First-principles data

With r2SCAN shifted to the HSE06 gap, we obtain for K6H3ClF2 (C2/m) an onset of direct absorption at 1 per μm of 5.36 eV, a computed onset above band gap of 0.73 eV, an onset of direct absorption at 10 per μm of 5.49 eV, a direct absorption at 589 nm of 0.00 per μm and an efficiency of an ideal solar cell 0.5 μm thick by direct absorption of 0.0 %. With r2SCAN+rVV10, we obtain for C14H10N8S2 (P-1, No. 2) an energy above hull of 326 meV/atom, a cohesive energy of 5.01 eV/atom and a density of 1.62 g/cm³. With r2SCAN+rVV10 shifted to the HSE06 gap, we obtain for SrBa3Po4 (Cmmm, No. 65) a computed onset above band gap of 0.48 eV, an onset of direct absorption at 10 per μm of 2.77 eV, a direct absorption at 589 nm of 0.020 per μm and an efficiency of an ideal solar cell 0.5 μm thick by direct absorption of 10.0 %. Calculations on C4H8Br4Si (P-42_1c, No. 114) with r2SCAN+rVV10 yield a mean electron mass of 1.50 m_e. Calculations on SbSCl (Pnma) with r2SCAN+rVV10 yield a mean electron mass of 0.65 m_e. Calculations on RhNi3Zr2Si4 (P-4m2, No. 115) with r2SCAN yield a net moment of 0.00 μB/atom. Calculations on AgSnO(PO4) (C2/c) with r2SCAN yield a mean Bader charge (Ag) of 0.73 e, a mean Bader charge (Sn) of 2.69 e, a mean Bader charge (P) of 3.88 e and a mean Bader charge (O) of -1.46 e. With r2SCAN, we obtain for Ni20Zr3B6 (Fm-3m, No. 225) a shear modulus of 90.7 GPa, a Young's modulus of 241 GPa, a Poisson ratio of 0.33, a density of 8.44 g/cm³, a hydrostatic bulk modulus of 237 GPa and a universal anisotropy index of 0.01. With r2SCAN, we obtain for Hf4SiC2S (P-6m2, No. 187) an interband ε2 (0.5 eV) of 43, an interband ε2 (0.75 eV) of 26, an interband ε2 (1 eV) of 26, an interband ε2 (1.25 eV) of 26, an interband ε2 (1.5 eV) of 26 and an interband ε2 (2 eV) of 19. With r2SCAN, we obtain for Ga2Cu3Ti4 (C2/m, No. 12) a field gradient Vzz (Ga) of -4.92 ×10²¹ V/m², a field gradient's asymmetry (Ga) of 0.53, a quadrupole coupling size (Ga) of 20.4 MHz and a highest NQR line (Ga) of 10.7 MHz. Calculations on Nb5B6 (Cmmm, No. 65) with r2SCAN yield an interband ε2 (0.5 eV) of 75, an interband ε2 (0.75 eV) of 45, an interband ε2 (1 eV) of 32, an interband ε2 (1.25 eV) of 28, an interband ε2 (1.5 eV) of 24 and an interband ε2 (2 eV) of 19. With r2SCAN+U, we obtain for K2CuCr2O8·2H2O (P-1, No. 2) a mean Bader basin volume (K) of 18.4 Å³, a mean Bader basin volume (Cu) of 9.4 Å³, a mean Bader basin volume (Cr) of 7.3 Å³, a mean Bader basin volume (O) of 16.3 Å³ and a mean Bader basin volume (H) of 1.7 Å³. Calculations on FeAsO4 (Pmn21) with r2SCAN+U shifted to the HSE06 gap yield a refractive index at 589 nm (along a) of 2.05, a refractive index at 589 nm (along b) of 2.13 and a refractive index at 589 nm (along c) of 2.13. Calculations on GaPb2LiCl6 (R3, No. 146) with r2SCAN+rVV10 yield a mean electron mass of 1.90 m_e. Calculations on Al4Ni5Mn (P4/mmm, No. 123) with r2SCAN yield a colour CIELAB (L*) of 70, a colour CIELAB (a*) of 3, a colour CIELAB (b*) of 0.00 and a colour CIELAB (C*) of 3. With r2SCAN, we obtain for GaAg7 (Fm-3m, No. 225) a colour CIELAB (L*) of 93, a colour CIELAB (a*) of 0.00, a colour CIELAB (b*) of 2 and a colour CIELAB (C*) of 2.